First-principles data

Compound & Case & Functional & Remark & Adsorption energy for molecular (undissociated) adsorption, negative if favourable [eV] \\
\hline
bare W(110) slab & HfCl4 adsorbed on a full inhibitor layer of butylphosphonic acid (bound by BuPO3H2 → PC4H10O3* + ½ H2; 5.4 per nm²), 1.48 nm² cell & rev-vdW-DF2//r2SCAN+rVV10 & not checked against measurements; the reference layer relaxed to a lower form & -0.40 \\
amorphous SiO$_2$ surface with an OH density of 4.1 nm⁻² & methylsilane adsorbed, 1.45 nm² cell & HSE06-D3(BJ)//r2SCAN+rVV10 & not checked against measurements; one patch of a glass that a learned potential made; the slab has a lower form & -0.60 \\
NH$_2$/NH-terminated amorphous Si$_3$N$_4$ (4.3 NH$_2$/nm², 4.3 NH/nm²) & Mo(CO)6 adsorbed on a full inhibitor layer of CF3COOH (bound by CF3COOH + NH2* → C2O2F3* + NH3; 3.4 per nm²), less one molecule per cell,, 1.16 nm² cell & rev-vdW-DF2//r2SCAN+rVV10 & not checked against measurements; one patch of a glass that a learned potential made; the slab has a lower form & -0.53 \\
amorphous Al$_2$O$_3$ (OH density 7.2 nm⁻²) bearing the surface product of Mo(C$_6$H$_6$)$_2$ → Mo(C$_6$H$_6$)* + C$_6$H$_6$ & H2 adsorbed, 1.11 nm² cell & rev-vdW-DF2//r2SCAN+rVV10 & not checked against measurements; one patch of a glass that a learned potential made; the precursor's own reaction is doubtful; the slab has a lower form & -0.30 \\